DFT results

Within r²SCAN+rVV10, the reaction AsH3(g) → AsH2* + H* (dissociative adsorption; AsH2 goes to the Ge atom and H to the Sn atom) at the two atoms of one dimer (bare Ge and bare Sn) on H-terminated Ge(001)-(2×1) except at the reaction site (slab model with a 2.56 nm² lateral cell) is found to have a TS distance between the As and Ge atoms that become bonded of 2.48 Å, a TS distance between the H and Sn atoms that become bonded of 2.17 Å, a transition-state interatomic distance of the As–H bond broken in the reaction of 1.72 Å and a lower bound on ν_imag at the transition state of 791 1/cm.
Within r²SCAN+rVV10, the reaction AsH3(g) → AsH2* + H* (dissociative adsorption; AsH2 goes to the Ge atom and H to the P atom) at the two atoms of one dimer (bare Ge and bare P) on 2×1-reconstructed clean Ge(001) (slab model with a 2.56 nm² lateral cell) is found to have a TS distance between the As and Ge atoms that become bonded of 2.49 Å, a TS distance between the H and P atoms that become bonded of 1.91 Å, a transition-state interatomic distance of the As–H bond broken in the reaction of 1.69 Å and a lower bound on ν_imag at the transition state of 920 1/cm.